DFT results

HSE06 run on Mg and Sn co-doped wurtzite GaN (12.5% and 12.5% of cation sites, respectively), stress-free, one quasi-random Ga36Mg6Sn6N48 cell (remark: not checked against measurements) finished: c-axis longitudinal speed of sound under open-circuit conditions = 7.63 km s⁻¹
HSE06 run on wurtzite GaN with Sr on 8.33% of the cation sites and Hf on 8.33% of the cation sites, stress-free, one quasi-random Ga40Sr4Hf4N48 cell (remark: not checked against measurements) finished: c-axis longitudinal speed of sound under open-circuit conditions = 6.91 km s⁻¹
r2SCAN run on Na and In co-doped wurtzite ZnO (25% and 25% of cation sites, respectively), stress-free, one quasi-random Zn24Na12In12O48 cell (remark: not checked against measurements) finished: c-axis longitudinal speed of sound under open-circuit conditions = 4.72 km s⁻¹
r2SCAN run on wurtzite GaN with Ca on 16.7% of the cation sites and Zr on 16.7% of the cation sites, (0001) film at +2% biaxial strain, one quasi-random Ga32Ca8Zr8N48 cell (remark: not checked against measurements) finished: c-axis longitudinal speed of sound under open-circuit conditions = 6.39 km s⁻¹
HSE06 run on wurtzite ZnO with 50% Ca on the cation sublattice, stress-free, one quasi-random Zn24Ca24O48 cell (remark: not checked against measurements) finished: c-axis longitudinal speed of sound under open-circuit conditions = 5.74 km s⁻¹
LDA run on wurtzite ZnS with Mg on 16.7% of the cation sites, stress-free, one quasi-random Zn40Mg8S48 cell (remark: not checked against measurements) finished: c-axis longitudinal speed of sound under open-circuit conditions = 6.11 km s⁻¹